Computed values

alpha-TeO2 (P41212), Si on Te's site
functional: DD-RSH-CAM
remark: a further charge may be stable
highest stable charge: 0.00 e
lowest stable charge: -2 e